With r2SCAN+D3(BJ), we obtain for a two-dimensional (2D) nanosheet of tantalum disulfide (TaS2) (two monolayers stacked with a 180° twist, sulfur above sulfur) a density of states within about 0.2 eV of the Fermi energy of 0.505 states/eV per atom and an interlayer binding energy of the bilayer of 0.305 J/m^2.

With vdW-DF2, we obtain for a sheet of HfSeTe (two layers, turned 180°, Te over Te) an interlayer binding energy of the bilayer of 0.230 J/m^2.

With LDA, we obtain for tetragonal Zn2GeSe4 [I-42m] a formation enthalpy of -0.46 eV per atom.

With LAK, we obtain for orthorhombic HfBiZn [Pmmn] ((2,2) superlattice) a density of states within about 0.4 eV of the Fermi energy of 0.449 states/eV per atom.

With r2SCAN+D3(BJ), we obtain for a sheet of Sb2Se2Te (two layers, turned 180°, Se over Te) a unit cell dimension a of 4.099 angstrom, a mean distance to the closest neighbouring atom of 2.870 angstrom, a thickness d from the bottommost to the topmost atom of 17.09 angstrom and a center-to-center interlayer distance of 9.955 angstrom.

Calculations on a two-dimensional (2D) nanosheet of GeBiSbS4 with rev-vdW-DF2 yield a unit cell dimension a of 3.888 angstrom, a mean distance to the closest neighbouring atom of 2.678 angstrom and a thickness d from the bottommost to the topmost atom of 10.12 angstrom.

Calculations on a two-dimensional (2D) nanosheet of tungsten ditelluride (WTe2) with HSE06 (remark: doubtful: the step to a band edge, which was taken from another method's bands, may not hold here) yield an ionization potential of 5.03 eV.

Calculations on monoclinic Hf3ZrSi2N2 [Pm] with PBEsol yield an average volume per atom of 14.7 A^3/atom.